Simulation summary

SnRuLa₃ in Pm, No. 6 by r2SCAN → total magnetic moment per atom 0.09 Bohr magnetons per atom
AlPd₅V in P4/mmm, No. 123 by r2SCAN → 3d orbital population per V atom (occupied states) 3.6, barycentre of the filled part of the V 3d band referenced to the Fermi energy -2.02 eV, 4d orbital population per Pd atom (occupied states) 9.3, barycentre of the filled part of the Pd 4d band referenced to the Fermi energy -3.14 eV, 3p orbital population per Al atom (occupied states) 2.1, barycentre of the filled part of the Al 3p band referenced to the Fermi energy -3.32 eV
AuYBaTe₃ in P2₁/m, No. 11 by r2SCAN+rVV10 → bulk modulus K 38 GPa
MgTi2(PO4)3 in R-3c by r2SCAN+U → electron effective mass for density of states calculations 11 m0, effective density of states for electrons at T = 300 K 9.2e+20 cm^-3, gap to the next-higher conduction band in the same spin channel 0.00 eV, E_CBM(opposite spin) − E_CBM 1.24 eV, hole eff. mass 6.2 m0, valence-band density-of-states effective mass 5.3 m0
Sn₂In₈Mg in C2/m, No. 12 by r2SCAN → density of states at the Fermi level 0.37 per eV per atom
Ir₄La₄Ge₃ in C2/c, No. 15, 193Ir Mössbauer resonance by r2SCAN → site-averaged isomer shift δIS (rel. to Ir metal) 0.75 mm/s
AcLi₂RbBr₆ in R-3, No. 148 by r2SCAN+rVV10 shifted to the HSE06 gap → threshold energy for direct absorption of 1 per micrometer 5.81 eV, calculated E_onset − Eg 0.02 eV, threshold energy for direct absorption of 10 per micrometer 6.21 eV, direct absorption coefficient at 589 nm 0.00 per μm, limiting efficiency of a 0.5-micrometre-thick solar cell based on the direct absorption spectrum 0.0 %
Ni₃YAs₂ in P-3m1, No. 164 by r2SCAN → enthalpy of formation -0.70 eV/atom
NpCrSr₂S₆ in P2₁/c, No. 14 by r2SCAN → 3d orbital population per Cr atom (occupied states) 4.7, occupied Cr 3d band center relative to the valence band maximum -2.24 eV, 6d orbital population per Np atom (occupied states) 2.7, 5f orbital population per Np atom (occupied states) 4.0, occupied Np 5f band center relative to the valence band maximum -1.10 eV, 3p orbital population per S atom (occupied states) 4.8
MnCaB₄ in Cmmm, No. 65 by r2SCAN → volume 9.7 Å³/atom
Fe₄Sc₃Ge₄ in Immm, No. 71 by r2SCAN → density ρ 6.16 g/cm³
PtRh₆Ru in P4/mmm, No. 123 by r2SCAN → bulk modulus K 288 GPa
PuCoRbCl₆ in P312, No. 149 by r2SCAN+U → volume 32.2 Å³/atom
W₆Ta₅Hf in Immm, No. 71 by r2SCAN → mean Hf Bader volume 13.2 Å^3, mean Ta Bader volume 14.9 Å^3, mean W Bader volume 19.4 Å^3
CuAsO₃ in Pmma, No. 51 by HSE06 → calculated minimum direct energy gap 1.10 eV
Tl₉Rb₅ in P-62m, No. 189 by r2SCAN → ⟨q_Bader⟩(Rb) 0.70 e, ⟨q_Bader⟩(Tl) -0.39 e